Calculated properties

PBE+D3(BJ) gives TaWS4 in Cm, no. 8 (+3.6% [100] uniaxial strain) an energy relative to the unstrained structure of 3.289 meV atom⁻¹ and a uniaxial normal stress (compression negative) of 1.639 GPa.

PET-OMAD-S (machine-learned potential) predicts that Tl3AsS3 in R3m, no. 160 (+2.25% shear deformation between [0001] and [11-20]) has an energy relative to the unstrained structure of 0.296 meV atom⁻¹ and a shear stress of 0.167 GPa.

CHGNet 0.3.0 (machine-learned potential) predicts that K4ZnP2 in R-3m (+0.5% biaxial strain in the (0001) plane) has an energy relative to the unstrained structure of 0.142 meV atom⁻¹ and a half-trace of the in-plane stress tensor (compression negative) of 0.131 GPa.

DFT-PBEsol gives NbW2Ge3Si3 in I4mm, no. 107 (under biaxial strain of -1% in the (100) plane) (remark: doubtful) an energy relative to the unstrained structure of 3.176 meV atom⁻¹.